Calculated properties

When a neutral N$_\text{i}$ center in Al$_{5}$Pt$_{4}$Rh (space group P4/m, no. 83) (supercell of 30 atoms) is calculated with SOGGA, the density of states within about 0.4 eV of the Fermi level is 0.295 states/eV per atom.
We ran PBEsol on InNi$_{8}$Sc$_{3}$ (space group R3m, no. 160) (remark: doubtful: it relaxed to a cell whose proportions differ from the given one's by over 8%) and found that its density of states within about 0.4 eV of the Fermi level is 0.827 states/eV per atom.
When Rh$_{5}$TiAs (space group P4/mmm, no. 123) is calculated with HSE06, the density of states within about 0.4 eV of the Fermi level is 0.516 states/eV per atom.
We ran r²SCAN+SOC on a neutral Se$_\text{i}$ center in Pd$_{3}$Se$_{2}$ (space group R32, no. 155) (supercell of 45 atoms) and found that its density of states within about 0.4 eV of the Fermi level is 0.434 states/eV per atom.
We ran r2SCAN on Pd$_{2}$Ca$_{5}$ (space group P$\bar{1}$, no. 2) and found that its density of states within about 0.4 eV of the Fermi level is 0.572 states/eV per atom.
We ran r²SCAN+SOC on a neutral V$_\text{Mo}$ center in MoW$_{2}$Nb$_{2}$Ta (space group Amm2, no. 38) (supercell of 24 atoms) and found that its density of states within about 0.4 eV of the Fermi level is 0.792 states/eV per atom.
When an Al$_\text{Si}$ center (site 10 of 10) in Sn$_{2}$Si$_{5}$ (space group P1, no. 1) (site fraction 1/20) is calculated with TM, the density of states within about 0.4 eV of the Fermi level is 0.127 states/eV per atom.
We ran PBEsol on a P$_\text{C}$ center (next to 6 Ti) in ordered Zr$_{0.5}$Ti$_{1.5}$C (space group P$\bar{3}$m1, no. 164) (site fraction 1/12) and found that its density of states within about 0.4 eV of the Fermi level is 0.814 states/eV per atom.
We ran optPBE-vdW on an In$_\text{Pd}$ center (site 4 of 5) in Pd$_{12}$Zr$_{3}$Sc (space group P4/mmm, no. 123) (site fraction 1/24) and found that its density of states within about 0.4 eV of the Fermi level is 0.504 states/eV per atom.
When a Ni$_\text{Si}$ center (10-fold site) in Ir$_{3}$RuSi$_{2}$ (space group Pmc2$_{1}$, no. 26) (6.25% Ni substitution) is calculated with r²SCAN+SOC, the density of states within about 0.4 eV of the Fermi level is 0.548 states/eV per atom.
When In$_{3}$ZrSc$_{12}$ (space group P4/mmm, no. 123) is calculated with LDA, the density of states within about 0.4 eV of the Fermi level is 1.425 states/eV per atom.
When a neutral V$_\text{Sr}$ center in Al$_{6}$PtSr (space group P4/mmm, no. 123) (supercell of 32 atoms) is calculated with PBEsol, the density of states within about 0.4 eV of the Fermi level is 0.326 states/eV per atom.
When a neutral V$_\text{Hf}$ center (site 2 of 2) in TiHf$_{5}$N$_{6}$ (space group R32, no. 155) (supercell of 48 atoms) is calculated with rev-vdW-DF2, the density of states within about 0.4 eV of the Fermi level is 0.283 states/eV per atom.
We ran HSE06 on a Rh$_\text{Ti}$ center (3-fold site) in Ti$_{8}$C$_{5}$ (space group R$\bar{3}$m, no. 166) (site fraction 1/16) and found that its density of states within about 0.4 eV of the Fermi level is 0.378 states/eV per atom.
We ran r²SCAN+rVV10 on Ru$_{5}$Nb$_{3}$B$_{2}$ (space group P4/mbm, no. 127) and found that its density of states within about 0.4 eV of the Fermi level is 0.253 states/eV per atom.
We ran optB86b-vdW on an In$_\text{Bi}$ center in BiAgYb (space group P6$_{3}$mc, no. 186) (site fraction 1/12) and found that its density of states within about 0.4 eV of the Fermi level is 0.190 states/eV per atom.